First-principles data

Calculations on Y4LuSb5 (space group I4/m, no. 87) with mBEEF (remark: doubtful: it includes the strain energy of another functional's geometry) yield a heat of formation of -1.24 eV/atom.
With OFR2, we obtain for Co2B (space group Pnma) (remark: doubtful: it includes the strain energy of another functional's geometry) a heat of formation of -0.21 eV/atom.